Formula  Symmetry  Case  Functional  Result
Dy2OS2  P21/c, no. 14  at T = 300 K  r2SCAN meta-GGA  force from third-order IFCs as % of that from second-order IFCs at classical thermal displacements 15; four-phonon percentage of the total scattering rate of heat-carrying phonons 4; percentage contribution of tunneling to thermal conductivity 6
SrB4O7  Pmn21  at 600 K  r2SCAN meta-GGA  force from third-order IFCs as % of that from second-order IFCs at classical thermal displacements 14; four-phonon percentage of the total scattering rate of heat-carrying phonons 8; percentage contribution of tunneling to thermal conductivity 14
SiSeS  Ima2, no. 46  at T = 300 K  r2SCAN+rVV10  force from third-order IFCs as % of that from second-order IFCs at classical thermal displacements 16; four-phonon percentage of the total scattering rate of heat-carrying phonons 25; percentage contribution of tunneling to thermal conductivity 2
NbO2F  Cc, no. 9  at T = 300 K  r2SCAN meta-GGA  force from third-order IFCs as % of that from second-order IFCs at classical thermal displacements 15; four-phonon percentage of the total scattering rate of heat-carrying phonons 16; percentage contribution of tunneling to thermal conductivity 17
CuBS2  P21, no. 4  at T = 300 K  r2SCAN meta-GGA  force from third-order IFCs as % of that from second-order IFCs at classical thermal displacements 18; four-phonon percentage of the total scattering rate of heat-carrying phonons 41; percentage contribution of tunneling to thermal conductivity 6
Pr2Mn2O3Se2  I4/mmm  at 300 K  r2SCAN meta-GGA  force from third-order IFCs as % of that from second-order IFCs at classical thermal displacements 17; four-phonon percentage of the total scattering rate of heat-carrying phonons 17; percentage contribution of tunneling to thermal conductivity 12
Sr2TmTaO6  P21/c, no. 14  at T = 300 K  r2SCAN meta-GGA  force from third-order IFCs as % of that from second-order IFCs at classical thermal displacements 15; four-phonon percentage of the total scattering rate of heat-carrying phonons 11; percentage contribution of tunneling to thermal conductivity 14
BaC2O2N2  R-3c  at 600 K  r2SCAN meta-GGA  force from third-order IFCs as % of that from second-order IFCs at classical thermal displacements 16; four-phonon percentage of the total scattering rate of heat-carrying phonons 30; percentage contribution of tunneling to thermal conductivity 41
CuAsO4  C2/m  at 300 K  r2SCAN+rVV10  force from third-order IFCs as % of that from second-order IFCs at classical thermal displacements 13; four-phonon percentage of the total scattering rate of heat-carrying phonons 5; percentage contribution of tunneling to thermal conductivity 0.00
Zr2FeNiSb2  I-42d, no. 122  at T = 300 K  r2SCAN meta-GGA  force from third-order IFCs as % of that from second-order IFCs at classical thermal displacements 12; four-phonon percentage of the total scattering rate of heat-carrying phonons 4; percentage contribution of tunneling to thermal conductivity 3
Ti8ON7  Fm-3m, no. 225  at T = 600 K  r2SCAN meta-GGA  force from third-order IFCs as % of that from second-order IFCs at classical thermal displacements 20; four-phonon percentage of the total scattering rate of heat-carrying phonons 11
MgMnMo2N4  P2/c  at 300 K  r2SCAN meta-GGA  force from third-order IFCs as % of that from second-order IFCs at classical thermal displacements 10; four-phonon percentage of the total scattering rate of heat-carrying phonons 11; percentage contribution of tunneling to thermal conductivity 1
La2CoCrO6  R-3, no. 148  at T = 600 K  r2SCAN+U  force from third-order IFCs as % of that from second-order IFCs at classical thermal displacements 20; four-phonon percentage of the total scattering rate of heat-carrying phonons 23; percentage contribution of tunneling to thermal conductivity 27
ZrCuSiAs-type LaZnAsO  -  at T = 600 K  r2SCAN meta-GGA  force from third-order IFCs as % of that from second-order IFCs at classical thermal displacements 25; four-phonon percentage of the total scattering rate of heat-carrying phonons 13; percentage contribution of tunneling to thermal conductivity 6
In2GeS  I-42d, no. 122  at T = 300 K  r2SCAN+rVV10  force from third-order IFCs as % of that from second-order IFCs at classical thermal displacements 20; four-phonon percentage of the total scattering rate of heat-carrying phonons 23; percentage contribution of tunneling to thermal conductivity 1
rocksalt BaS  -  at T = 600 K  r2SCAN+rVV10  force from third-order IFCs as % of that from second-order IFCs at classical thermal displacements 26; four-phonon percentage of the total scattering rate of heat-carrying phonons 19; percentage contribution of tunneling to thermal conductivity 2
NbS3-I  P-1  at 600 K  r2SCAN+rVV10  force from third-order IFCs as % of that from second-order IFCs at classical thermal displacements 21; four-phonon percentage of the total scattering rate of heat-carrying phonons 15; percentage contribution of tunneling to thermal conductivity 4
Sr4BiAsO  I4mm, no. 107  at T = 300 K  r2SCAN+rVV10  force from third-order IFCs as % of that from second-order IFCs at classical thermal displacements 17; four-phonon percentage of the total scattering rate of heat-carrying phonons 10; percentage contribution of tunneling to thermal conductivity 6
Hf2ZrPd4Sb4  I-42m, no. 121  at T = 600 K  r2SCAN meta-GGA  force from third-order IFCs as % of that from second-order IFCs at classical thermal displacements 22; four-phonon percentage of the total scattering rate of heat-carrying phonons 6; percentage contribution of tunneling to thermal conductivity 4
Ta3B4  Immm, no. 71  at T = 300 K  r2SCAN meta-GGA  force from third-order IFCs as % of that from second-order IFCs at classical thermal displacements 11; four-phonon percentage of the total scattering rate of heat-carrying phonons 3; percentage contribution of tunneling to thermal conductivity 0.00
Tl4Ce3YS8  R-3m, no. 166  at T = 300 K  r2SCAN+rVV10  force from third-order IFCs as % of that from second-order IFCs at classical thermal displacements 20; four-phonon percentage of the total scattering rate of heat-carrying phonons 19
Ca2SeS  R-3m, no. 166  at T = 300 K  r2SCAN meta-GGA  force from third-order IFCs as % of that from second-order IFCs at classical thermal displacements 17; four-phonon percentage of the total scattering rate of heat-carrying phonons 11; percentage contribution of tunneling to thermal conductivity 1
RhAsTe  P213, no. 198  at T = 600 K  r2SCAN meta-GGA  force from third-order IFCs as % of that from second-order IFCs at classical thermal displacements 17; four-phonon percentage of the total scattering rate of heat-carrying phonons 9; percentage contribution of tunneling to thermal conductivity 2
HoSI  Pmmn  at 300 K  r2SCAN+rVV10  force from third-order IFCs as % of that from second-order IFCs at classical thermal displacements 19; four-phonon percentage of the total scattering rate of heat-carrying phonons 22; percentage contribution of tunneling to thermal conductivity 2